Within PBE, Co3PtSi4 [R3] is found to have a mean atomic volume of 11.8 Å³ per atom.
Cd6Hg2MgZnTe10 [Pm] was studied in PET-MAD-S 1.6 (machine-learned potential), where its formation enthalpy equals -0.55 eV/atom.
Within PBEsol, CsPbBr2Cl [P4/mmm] (remark: doubtful) is found to have an average electronic part of the relative permittivity of 4.099 and a mean long-wavelength refractive index of 2.025.
SnGeBi2Sb2Te8 [Cm] was studied in PET-MAD-S 1.6 (machine-learned potential) (remark: doubtful: it includes the strain energy of another functional's geometry), where its SnGeBi4Te8–SnGeSb4Te8 mixing energy (Cm endmembers as reference) equals 0.293 meV/atom.
A neutral Rh-on-Na antisite in Na2LiRh3O6 [C2/m] (calculated in a cell of 36 atoms) was studied in r2SCAN, where its net spin magnetisation per cell equals 2 μ_B and its maximum atom-resolved spin moment equals 1.373 μ_B.
A (001) thin film of AuAl (~12 Å thick) was studied in WC, where its DOS near EF (about ±0.2 eV) equals 0.331 states/eV per atom.
Al5NP4 (100) [Imm2] (film thickness 5.6 Å) was studied in PBE+D3(BJ), where its electron affinity equals 4.89 eV.
Ca substituting for Y (next to 12 Y) in LaY2 [P-6m2] (25% Ca) was studied in PBEsol, where its lattice parameter along the a axis equals 3.624 Å, its unit-cell parameter c equals 17.67 Å, its mean distance between the dopant and its 12 nearest neighbours equals 3.657 Å and its change in average atomic volume equals 3.197 %.
Within PBEsol, the (11-20) surface of InScN2 [P3m1] (7.1 Å film) is found to have an electron affinity of 3.30 eV.
rocksalt InP (001) [Fm-3m] (film thickness 8.2 Å) was studied in RPBE (remark: doubtful: it includes the strain energy of another functional's geometry), where its surface energy γ equals 0.25 J/m². Experimentally, InP (F-43m) has a surface energy of 0.86 J/m² ((110) face, fracture surface energy).
A substitutional Sb impurity at the Ge site (site 3 of 4) in Ge2Si [P-1] (1 of 16 replaced) was studied in AM05 (remark: doubtful), where its substitution energy E_sub equals 0.77 eV.
InGaAl2Sb4 [Cm] was studied in PBEsol, where its conduction-band effective mass equals 0.04 m0.
ZrSiC2 [P3m1] was studied in HSE06@PBE, where its calculated largest energy gap near the Fermi level equals 1.514 eV and its calculated energy of the lowest unoccupied state relative to the highest occupied state equals 1.514 eV.
Within PBE, NiCuSe2S2 (110) [P2/m] (film thickness 8.7 Å) (remark: doubtful: it includes the strain energy of another functional's geometry) is found to have a surface energy γ of 0.09 J/m².
Within r2SCAN, dhcp Co (0001) (film thickness 6.0 Å) is found to have a net magnetic moment μ of 1.77 Bohr magnetons per atom.
Within PET-OMat-S+D3(BJ) (machine-learned potential), a neutral Ga vacancy defect in Ag2InGaSe4 [I-4] (32 atoms per supercell, pure elements as reference) is found to have a formation energy of 3.20 eV.